decomposition of chemisorbed or physisorbed CH$_3$N(CH$_3$)CH$_2$CHN(CH$_2$)CH$_3$ to surface-bound CH$_3$N(CH$_3$)CH$_2$CHN(CH)CH$_3$ and H on Al/Co-terminated CoAl(110); rev-vdW-DF2 (remark: not checked against measurements); reaction energy for separately adsorbed reactants and products: -0.43 eV
loss of one F atom from adsorbed SiHF to the Mo(110) surface, leaving SiH* and F*; harmonic transition-state theory on rev-vdW-DF2 (remark: this method missed its lab check on barriers); decadic logarithm of the forward rate coefficient in s⁻¹ at 200 °C: 2.6; decadic logarithm of the forward rate coefficient in s⁻¹ at 300 °C: 4.3; decadic logarithm of the forward rate coefficient in s⁻¹ at 400 °C: 5.5; log₁₀(k_−1/s⁻¹), reverse step, per site with θ = 1 for each reacting adsorbate, T = 300 °C: 5.9
otherwise H-covered GaN(0001), reaction AlCH3(g) + NH2* → NH(AlH(CH3))* (insertion in a surface bond) at a surface Ga atom, H on three top atoms in four, a neighbouring Ga bears H, 1.05 nm² cell; r2SCAN+rVV10 (remark: the surface rearranged as it relaxed); d_Al-N (new bond, final state): 1.78 Å; d_Al-H (new bond, final state): 1.82 Å
an isolated pair of neutral Y and Hf atoms, lowest electronic state found, classical scattering by the repulsive part of the potential, Y striking Hf at rest, by laboratory energy; scalar-relativistic r2SCAN (remark: not checked against measurements); S$_n$(E = 150 eV): 331 eV Å²; S$_n$(E = 449 eV): 641 eV Å²; S$_n$(E = 1498 eV): 1220 eV Å²; S$_n$(E = 4494 eV): 2030 eV Å²
the gas-phase dissociative ionization e⁻ + CBr2I2 → CBrI2 + Br⁺ + 2 e⁻; B2GP-PLYP-D3(BJ)//ωB97X-D3(BJ) (remark: this method's mean absolute error is over its lab check's limit); thermochemical threshold at 0 K: 13.89 eV
atomic Cl adsorbed on bare CoSi2(111), ending in a Si-Co-Si trilayer, surface coverage 0.91 /nm²; r2SCAN+rVV10; surface deformation energy: 0.19 eV; interaction energy of the strained adsorbate and surface in the distortion/interaction analysis: -3.64 eV; dispersion component of the adsorption energy from the nonlocal correlation functional: -0.15 eV; change in zero-point vibrational energy on adsorption: 0.03 eV; top harmonic vibrational wavenumber of the adsorbate: 453 1/cm
RuCl2(CO)2* → RuCl(CO)2* + Cl* on Ru(0001); harmonic transition-state theory on optB88-vdW//rev-vdW-DF2 (remark: the same calculation in rev-vdW-DF2 missed its lab check on barriers); decadic logarithm of the forward rate coefficient in s⁻¹ at 200 °C: 11.4; decadic logarithm of the forward rate coefficient in s⁻¹ at 300 °C: 11.6; decadic logarithm of the forward rate coefficient in s⁻¹ at 400 °C: 11.8; log₁₀(k_−1/s⁻¹), reverse step, per site with θ = 1 for each reacting adsorbate, T = 300 °C: 11.7
wurtzite BeO in P63mc, interstitial F, charge -1, no free-carrier scattering, 1e20 defects/cm³, averaged over directions; r2SCAN + T-matrix and Boltzmann transport (remark: this method missed its lab check on dopants that give free carriers; the defect's scattering is probably a little low); phonon thermal conductivity at room temperature including only the defect's force-constant perturbation and not its mass: 143 W/(m K)
reaction SiC* → C* + Si* on Si-terminated TaSi2(10-12); harmonic transition-state theory on RPBE//rev-vdW-DF2 (remark: the surface itself rearranges; the saddle has no imaginary mode on a rigid slab); log₁₀(k_−1/s⁻¹), reverse step, per site with θ = 1 for each reacting adsorbate, T = 300 °C: 10.3
amorphous In-Ga mixed oxide with a molar In-to-Ga ratio of 1:1, O atom (bonded to 3 In and 1 Ga; 3.45 Å from the defect) at interstitial H (charge +1; as a hydroxyl; nearest metals Ga at 2.4 Å, In at 2.6 Å, Ga at 2.9 Å, In at 3.0 Å and In at 3.2 Å); r²SCAN (remark: such values missed their lab check; a learned potential made the glass); C_Q (e²qQ/h) of ¹⁷O: -2.31 MHz; EFG asymmetry parameter η: 0.60
cubic InP in F$\bar{4}$3m, #216, Ga on the P site, N↑ − N↓ equivalent to 0 μB at q = +4 and 1 μB at q = +3, higher-lying local minimum at q = +3; r²SCAN (remark: it has rearranged away from the named sites; one charge is never the lowest (negative U); such barriers missed their lab check, and real ones can be far lower); classical hole capture barrier at charge +3 from the configuration coordinate diagram: 0.04 eV; Marcus barrier for hole capture in charge state +3: 0.04 eV
monoclinic ordered Ga$_{0.125}$Al$_{0.875}$N in Cm, #8, Cr on the Ga site, atomically ordered alloy; DD-RSH-CAM (remark: this method missed its lab check on levels); ZPL (e⁻ capture at q = +1): 3.54 eV; Franck–Condon relaxation energy on electron trapping by the +1 charge state: 1.01 eV; average phonon energy for electron capture in charge state +1: 95 meV; lower bound on the HR factor for electron capture at charge +1: 10.6; classical ΔE$_b$ for nonradiative electron capture at charge +1: 1.57 eV; free-to-bound emission peak (radiative electron capture, initial q = +1): 2.52 eV
antipolar Pbca Hf$_{0.5}$Zr$_{0.5}$O$_2$ (010) slab in vacuum (5 cation layers), 10.0 x 5.2 x 5.1 Å reference cell for hkl, interleaved Hf and Zr planes, uncovered surfaces; one-shot HSE06 on r2SCAN+rVV10 orbitals and geometries (remark: not checked against measurements); surface energy per unit area (mean of both faces): 1.66 J m⁻²; total energy relative to the bulk m-phase (P21/c): 579.0 meV per cation; bulk energy difference ΔE, parent phase minus monoclinic (P21/c) phase: 54.8 meV per cation
WO$_3$ (amorphous, OH: 4.1 nm⁻², W native oxide model) vs SiO$_2$ (amorphous, OH: 4.1 nm⁻²), initial uptake of tetrakis(ethylmethylamido)hafnium with no inhibitor, at 10 Pa precursor; transition-state theory on optB88-vdW//r2SCAN+rVV10 (no better than guessing on published processes) (remark: r2SCAN+rVV10 missed its lab check on sticking probabilities; first steps on ideal surfaces, not a film's selectivity; one patch of a glass that a learned potential made; the slab has a lower form; this approach missed its lab check on selectivity; uptake on SiO2 may be too high; uptake on oxidised W may be too high); log₁₀ of the uptake selectivity ratio, oxidized W over SiO$_2$, at 150 °C: 0.0; log₁₀ of the uptake selectivity ratio, oxidized W over SiO$_2$, at 250 °C: 0.0; log₁₀ of the uptake selectivity ratio, oxidized W over SiO$_2$, at 350 °C: 0.0
gas-phase dissociation LaCl2(NEtMe)⁻ → LaCl(NEtMe)⁻ + Cl; ωB97M-V//ωB97X-D3(BJ) (remark: not checked against measurements); energy change on dissociation at 0 K: 5.44 eV
polar orthorhombic ZrO$_2$ whose cation sites are 3.12% Al and 3.12% Y, with 1.56% of the O sites vacant to compensate, 0 GPa, Zr$_{30}$AlYO$_{63}$ quasirandom supercell, single configuration; r²SCAN (remark: not checked against measurements); lattice constant a: 5.293 Å; unit-cell parameter b: 5.080 Å; lattice constant c: 5.113 Å
Si at the coincidence interface of Mo(110) with β-Si3N4(0001), one solute atom per 1.05 nm², matched at 15:2 surface cells, rotated by 19.5°, Si3N4 strained by 3.6% and 1.5%; RPBE (remark: the same calculation in r2SCAN missed its lab check; an idealized interface, with no sites tried inside the Si3N4; the fracture surfaces are metastable; includes a transfer of charge that parted faces wouldn't have); solute-induced change in the work of separation per solute atom in the Rice-Wang model, solute on the Si$_3$N$_4$ side after fracture (negative = embrittling): 0.12 eV
β-Si$_3$N$_4$(0001) with surface densities of 6.0 nm⁻² for NH$_2$ and 6.0 nm⁻² for NH, band of the rock of CH3 bonded to N (the highest in wavenumber of 4 such; 2 modes per cell) at the reacting site after the step N-H* + HfCp(NMe2)3 → N-Hf(C5H5)(NMe2)2* + HNMe2, cell area 1.5 nm²; PBEsol (remark: not checked against measurements; the product may have lower forms); infrared intensity per cell for polarization perpendicular to the surface: 2.5 km/mol
the reaction Al(CH3)2Cl* + TaI5* → Al(CH3)2ClI* + TaI4* on Al-terminated Al3Ta(110); rev-vdW-DF2 (remark: this method puts whole depositions too far uphill); reaction energy for separately adsorbed reactants and products: -0.98 eV
charge-compensated wurtzite Al$_{0.67}$Sc$_{0.33}$N with 2.08% of the cation sites and 2.08% of the N sites vacant, fully relaxed, single Al$_{31}$Sc$_{16}$N$_{47}$ SQS, single domain; PBEsol; piezoelectric stress constant e33: 2.86 C/m2; piezoelectric stress constant e31: -0.69 C/m2; piezoelectric stress constant e15: -0.21 C/m2; e31,f: -2.94 C/m2
ferroelectric o-phase (Pca21) HfO$_2$ (001) layer between two grounded Ta (110) contacts, 8 cation planes thick, bcc Ta strained to fit the film, abrupt single-domain model, polarization counted from cubic fluorite, at the interface that the polarization points away from; r2SCAN+rVV10 (remark: not checked against measurements); interfacial separation (outermost film cations to first electrode plane): 2.90 Å; intralayer buckling of the electrode's 1st layer: 0.18 Å; Bader charge per unit area of the electrode half nearer the interface: 4.86 e/nm²; average Bader charge per O atom in the film's outermost O layer: -1.34 e; max. height of film O above the film's terminating cation layer: 1.65 Å
silicon-doped Hf$_{0.5}$Zr$_{0.5}$O$_2$ in the polar Pca2_1 phase, Si on 6.25% of cation sites, ε$_{xx}$ = ε$_{yy}$ = -2% referred to the polar phase's (001) plane, this phase's own lowest-energy orientation, one SQS realization, Hf$_{15}$Zr$_{15}$Si$_2$O$_{64}$; r2SCAN+rVV10; mean atomic charge of Si from Bader analysis: 3.29 e; mean atomic charge of Hf from Bader analysis: 2.72 e; mean atomic charge of Zr from Bader analysis: 2.69 e; mean atomic charge of O from Bader analysis: -1.37 e
Al-terminated γ-TiAl(110) surface with adsorbed Al(CH$_3$CH(CH$_2$)CH$_3$)I2; rev-vdW-DF2 (remark: some starts fell apart, so it may be short-lived); ΔZPE_ads: 0 eV; Bader charge on the adsorbate (net): -1.04 e; ΔΦ (after minus before adsorption) at one adsorbate per 1.37 nm²: 0.37 eV; top harmonic vibrational frequency of the adsorbed species: 3003 1/cm
hydroxylated monoclinic ZrO$_2$($\bar{1}$11) facet bearing 4.5 bridging OH groups per square nanometer, reaction Hf(MeCp)2Me2 → Hf(MeCp)2Me* + Me* (Hf(MeCp)2Me2 = dimethylbis(methylcyclopentadienyl)hafnium), in-plane cell area 1.33 nm², pressure of the gas 10 Pa; transition-state theory on r2SCAN+rVV10 (remark: this method missed its lab check on sticking probabilities; with estimated vibrations); log10 A (s⁻¹), reaction from the adsorbed state, 250 °C: 12.1; decadic logarithm of the rate coefficient in s⁻¹ for reaction out of the adsorbed state at 250 °C: 5.8
RhAl in Pm-3m, off-center C on Al's site; RPBE + defect scattering theory (remark: not checked against measurements; it's magnetic in only some functionals); residual resistivity increase per at.% of defects, dilute limit: 17.0 μΩ cm per at.%
gaseous InOCl, name: chlorooxoindium; binary-encounter-Bethe (BEB) theory on Hartree-Fock orbitals with an ωB97M-V threshold (remark: not checked against measurements); total electron impact ionisation cross-section at 70 eV: 8.82 Å²; total electron impact ionisation cross-section at 100 eV: 8.73 Å²; total electron impact ionisation cross-section at 200 eV: 7.23 Å²; total electron impact ionisation cross-section at 500 eV: 4.46 Å²; total electron impact ionisation cross-section at 1000 eV: 2.77 Å²
gas-phase reaction HfCp2Cl2 → HfCp2Cl + Cl; ωB97M-V//PBE0-D3(BJ) (remark: not checked against measurements); 298 K enthalpy of reaction: 452.6 kJ/mol
ZrO$_2$:Mg (Pca2₁, 3.12% cation-site substitution, 1.56% of O sites vacant for charge balance), ε = +2% (biaxial), (001) film, Zr$_{31}$MgO$_{63}$ SQS supercell, uniform P reversal, spacer and polar layers trading places; PBEsol (remark: the same calculation in r2SCAN+rVV10 missed its lab check; real films switch at far lower fields); theoretical intrinsic coercivity from the steepest slope of the polarization-reversal path, forward: 32.3 MV/cm; intrinsic coercive field from max. dE/dP along the path, backward switching: 23.3 MV/cm
O vacancy near the amorphous Al$_2$O$_3$/amorphous InGa$_3$Zn$_2$O$_8$ interface, at a depth of 1.9 Å in amorphous Al$_2$O$_3$ from interface 2, 2-fold coordinated by Al; HSE06 (remark: one site in one model); net spin polarization N↑ − N↓ in charge state +2: 0.00 μB; shortest Al-Al distance across the vacancy in charge state +2: 4.62 Å
dehydrated amorphous SiO$_2$ with 1.4 free OH groups per nm² and strained, exposed Si atoms, reaction AsH3 → AsH2* + H* (opening one of the surface's Si-O bonds), in-plane cell area 1.45 nm², pressure of the gas 10 Pa; transition-state theory on optB88-vdW//r2SCAN+rVV10 (remark: r2SCAN+rVV10 missed its lab check on sticking probabilities; one patch of a glass that a learned potential made; the slab has a lower form; with estimated vibrations); decadic logarithm of the rate coefficient in s⁻¹ for reaction out of the adsorbed state at 250 °C: 1.4
V_O+2F near the interface of a-SiO$_2$ on a-InGaZnO$_4$ (model 2), in the amorphous SiO$_2$, 0.4 Å away from interface 1; HISS (remark: one site in one model; includes a wider rearrangement of the stack; not checked against measurements); passivation reaction energy referenced to F$_2$ molecules, with the Fermi level at mid-gap of amorphous InGaZnO$_4$ (negative = exothermic): -7.81 eV; passivation reaction energy ΔE (reactants 2 HF, product H$_2$, negative if exothermic), E$_F$ at amorphous InGaZnO$_4$ midgap: -1.72 eV
Ta at the Σ5 symmetric tilt grain boundary on the (210) plane with [001] tilt axis in fcc Rh, Γ = 1/0.81 atoms/nm²; PBEsol (remark: only its sign in r2SCAN was checked against measurements); Rice-Wang change in cleavage work per impurity atom (negative when embrittling), impurity at its minimum-energy site on either cleaved surface: -0.19 eV